DFT results

[r2SCAN+rVV10] defect chalcopyrite Al₂ZnSe₄: magnetization M = 0.00 Bohr magnetons per atom
[QSGW] Zn3MoN4 (space group Pmn21): calculated band gap = 3.84 eV